Simulation summary

Crystal; Case; Theory; Remark; Result
bare (110) face of RuAl; "N atom (in C11H22HfN3; bonded to 2 C and Hf, and to Ru of the surface) of reacted HfCp(NMe2)3 (split into C11H22HfN3 (on Al and Ru) and H (on Ru)), adsorbate coverage of 1.00 per nm²"; r2SCAN ΔSCF on r2SCAN+rVV10 geometries; "not checked against measurements; other products may be lower"; "core-level N 1s binding-energy shift (relative to N bonded to 2 C and Hf in gaseous HfCp(NMe2)3, a mean over 3 such atoms, after adding the adsorbate-free surface's work function) 0.10 eV; initial-state part of the N 1s shift (relative to N bonded to 2 C and Hf in gaseous HfCp(NMe2)3, a mean over 3 such atoms, after adding the adsorbate-free surface's work function) 2.21 eV; final-state (screening) part of the N 1s shift (relative to N bonded to 2 C and Hf in gaseous HfCp(NMe2)3, a mean over 3 such atoms, after adding the adsorbate-free surface's work function) -2.11 eV"
an O vacancy near the interface of SiO2 on the polar faces of 4H-SiC (model 3); 2.3 Å into the amorphous SiO2 from interface 2, the C face, (000-1), of 4H-SiC against SiO2, at a site bonded to 2 Si; r2SCAN; "one site in one model; one charge is only metastable; the same calculation in HSE06 missed its lab check"; "defect level (+2/+1) above EV of 4H-SiC -0.32 eV; defect level (+2/0) above EV of 4H-SiC -0.71 eV; defect level (+1/0) above EV of 4H-SiC -1.11 eV"
α-cristobalite SiO2(101) with 4.9 NH2 per nm²; "etch step (*O)2SiF2 + HF(g) + HF(g) → (*O)SiF3 + *OH + HF(g) (HF breaking the Si-O back bond, with a second HF as the proton's relay; once the site has reacted with 1 HF), cell area 1.63 nm²"; r2SCAN+rVV10; the surface is metastable, as it has a lower form; "ΔE_ZPE, adsorbed reactant to TS -0.04 eV; zero-point energy difference, transition state minus isolated reactants 0.09 eV; zero-point contribution to the pre-reaction co-adsorption energy of the two molecules 0.13 eV; ZPE correction to the reaction energy (separated reactants → separated products) 0.11 eV"
a single Ru adatom on Au(111) under 3% of biaxial compression; -; PBEsol; not checked against measurements; hopping barrier along the easiest diffusion direction 0.059 eV
N2_ad → 2 N_ad on Rh(100); -; harmonic transition-state theory on rev-vdW-DF2; this method missed its lab check on barriers; "200 °C forward rate constant, log10(k/s⁻¹) -1.2; 300 °C forward rate constant, log10(k/s⁻¹) 1.3; 400 °C forward rate constant, log10(k/s⁻¹) 3.0; log10(k_rev/s⁻¹) at 300 °C, per site at unit coverages -3.4; log10 γ at 300 °C, γ = reaction probability per gas-surface collision -9.1"
β-Si3N4(0001) with 6.0 NH2 and 6.0 NH per nm²; "Zr atom (in C9H24N3Zr; bonded to 3 N, and to 2 N of the surface) of the adsorbed product of the step N-H* + Zr(NEtMe)4 → N-Zr(NEtMe)3* + HNEtMe, coverage 0.67 per nm²"; r2SCAN+rVV10; the product may have lower forms; "distance from Zr to its nearest bonded N neighbour 2.08 Å; largest bonded Zr–N distance 2.12 Å; length of the shortest bond from zirconium to surface nitrogen 2.13 Å; longest Zr–N bond length to the surface 2.72 Å; vertical offset Δz from the highest non-H atom of the pre-adsorption surface 1.6 Å"
initially bare amorphous InGaZnO4, then modified (added HCl: 7.7 per nm²); recoil ejection of GaCl from the surface, kick along the outward normal to the group GaCl as a whole with ligands that it shared with its neighbours, which has 3 Ga-O, 1 Ga-Cl and 1 Cl-Zn bonds to the surface and whose Ga lies 4.11 Å below the highest atom, 1.16 nm² cell at 0 K, one trajectory after a recoil of 12.54 eV, the departing fragment being the kicked atoms with any ligands that hung on them, less any that have broken away; r2SCAN molecular dynamics; "may be off, as the trajectory didn't conserve energy well; a learned potential made the glass"; "restoring (binding) force on the ejecting fragment at 111.8 fs 0.39 eV/Å; restoring (binding) force on the ejecting fragment at 137.9 fs 2.14 eV/Å; restoring (binding) force on the ejecting fragment at 172.87 fs -0.09 eV/Å; restoring (binding) force on the ejecting fragment at 219.51 fs -0.83 eV/Å; restoring (binding) force on the ejecting fragment at 272.73 fs -1.14 eV/Å; restoring (binding) force on the ejecting fragment at 328.76 fs -3.21 eV/Å"
dissociation of adsorbed SiHCl3 into adsorbed SiHCl2 and adsorbed Cl on the Si-terminated (110) surface of Mo3Si precovered with 8.9 Cl per nm²; supercell area of 1.35 nm²; r2SCAN+rVV10//rev-vdW-DF2; "not checked against measurements; the layer rearranges into a higher form than its reference, and a lower one may exist"; reaction energy for separately adsorbed reactants and products 2.17 eV
OH(ads) on CN-precovered Ir(111) with a CN areal density of 6.8 × 10^14 cm⁻²; supercell area of 1.03 nm²; RPBE//rev-vdW-DF2; "the same calculation in rev-vdW-DF2 missed its lab check on clean surfaces; the layer rearranges into a higher form than its reference, and a lower one may exist; the search may have missed a lower arrangement of the layer"; "formation energy (reference species: H2O(g), H2(g)) 0.77 eV; adsorption energy relative to that on the clean surface (positive = destabilized) 0.10 eV"
H-free amorphous silicon oxycarbide with 9 at.% C (Si42C10O64 model); reaction Si-O + CH3OH → Si-OCH3 + H-O of one molecule with one Si-O bond, scission of a representative 1.63 Å bond, with 4 O around the attacked silicon and 2 Si subtending 134° at the leaving oxygen; PBE0-D3(BJ) on r2SCAN+rVV10 geometries; "barely checked against measurements; the glass is a bond-switching model; probably about 0.2 eV too low, to judge by coupled cluster on molecules"; "transition state energy ETS (referenced to the free gas and pristine glass) 1.43 eV; transition-state energy above the molecule's lowest state beside the bond 2.02 eV"
homogeneous gas reaction Sn(CH3)4 + F → Sn(CH2)(CH3)3 + HF (abstraction by F); -; ωB97X-D3(BJ); -; "R_C–H (reacting bond in reactant 1) 1.10 Å; C–H Mayer bond order in the first reactant (reacting bond) 0.95; Sn Hirshfeld charge (first reactant) 0.52 e; reaction-centre C charge in the first reactant by Hirshfeld partitioning -0.26 e"
amorphous mixed oxide of indium, gallium and zinc in the atomic proportions 1:1:2; "O atom (bonded to 1 In, 1 Ga and 1 Zn; 2.85 Å from the defect) at an O vacancy holding two H (charge 0; as two H on metals; the missing O was bonded to 1 Ga and 2 Zn; nearest metals Ga at 1.9 Å, Zn at 1.9 Å, Zn at 2.1 Å, Zn at 3.1 Å and Ga at 3.3 Å)"; LAK on r2SCAN geometries; "such values missed their lab check; a learned potential made the glass"; ¹⁷O quadrupole coupling C_Q (eQV_zz/h) 5.18 MHz
splitting of surface-bound IrF6 into surface-bound IrF5 and F on the Al/Ir-terminated (110) face of IrAl already carrying 3.9 adsorbed aluminum atoms per square nanometer; supercell area of 1.02 nm²; harmonic transition-state theory on rev-vdW-DF2; "this method missed its lab check on clean surfaces' barriers; only an estimate, as no saddle converged; may be too fast, as any rise to the separated fragments isn't counted"; log10 γ at 300 °C, γ = reaction probability per gas-surface collision 0.0
hydroxylated α-Al2O3(0001), with 15.3 bridging OH per nm²; "reaction O-H* + O-Y(OH)2* → (O)2Y(OH)* + H2O (condensation; following O-H* + YCp3 → O-Y(C5H5)2* + CpH and then O-Y(C5H5)2* + H2O → O-Y(C5H5)(OH)* + CpH and then O-Y(C5H5)(OH)* + H2O → O-Y(OH)2* + CpH; the grafted Y is bonded to one O and two OH of the surface), 1.37 nm² cell"; r2SCAN+rVV10; not checked against measurements; "reaction energy to the separated products 1.63 eV; reaction energy, separated-product limit, at the best site found 1.19 eV; reaction energy to the adsorbed products, before desorption 0.61 eV; energy change on desorption of the product molecule (adsorbed → gas) 1.02 eV"
amorphous In-Ga-Zn oxide (In:Ga:Zn = 3:2:1); "O atom (bonded to 2 In and 2 Zn; 3.90 Å from the defect) at interstitial H (charge +1; as a hydroxyl; nearest metals Zn at 2.4 Å, Ga at 2.5 Å, Zn at 2.5 Å, In at 2.9 Å and In at 3.1 Å)"; LAK on r2SCAN geometries; "such values missed their lab check; a learned potential made the glass"; ¹⁷O quadrupole coupling C_Q (eQV_zz/h) 2.34 MHz
organosilicate glass (SiCOH) with one methyl group to each Si (modelled as Si22C22O33H66); reaction Si-CH3 + CH3OH → Si-OCH3 + CH4 of one molecule with one Si-CH3 bond, at one 1.85 Å bond picked for a low product, with the attacked Si bonded to 3 O and 1 C, and the leaving C to 3 H and 1 Si at angles of 111°, 111° and 112° to the bond; transition-state theory on r2SCAN+rVV10; "not checked against measurements; the glass is a bond-switching model; may be several orders of magnitude too high; no tunnelling or back reaction"; "log10 of the first-order rate constant in s⁻¹ at 25 °C for a molecule adjacent to the bond -13.1; log10 of the rate in s⁻¹, normalized per bond, at the equilibrium gas loading for 1 bar and 25 °C -21.8"